Calculated properties

SrCaTl$_{16}$ (P4/mmm) / PBEsol, quasi-harmonic to first order / PBEsol coefficient of linear thermal expansion (CLTE) at room temperature, averaged over the three axes: 31.4 ×10⁻⁶ K⁻¹ / PBEsol Grüneisen parameter γ at room temperature: 2.29 / PBEsol temperature derivative of pressure at constant volume at room temperature: 3.35 MPa/K
HgUO$_4$ (R-3m) / HSE / calculated smallest direct gap: 3.45 eV
zirconium(IV) selenide (ZrSe$_2$) (P-3m1) / HSE06+D3 / magnetic moment: 0.00 μB per atom
Ac$_2$MgZrO$_6$ (R-3) / r²SCAN / magnetic moment: 0.00 μB per atom
CuSb$_2$ (Pa-3), wavelength: 633, thickness: 10 / GGA-PBEsol / average C$_{abs}$/V of a small sphere in water (λ = 700–1350 nm): 2.1 μm² per μm³ / mean interband contribution to Im ε between 800 and 2500 nm: 64.6
YZr3S6 (C2/m) / r²SCAN / formation enthalpy: -1.95 eV atom⁻¹
NaScS$_2$ (I4$_1$/amd) / HSE / calculated smallest direct gap: 2.50 eV
LiZnI$_7$ (P1) / r²SCAN / density ρ: 4.30 g/cc / cohesive energy of the solid: 1.83 eV atom⁻¹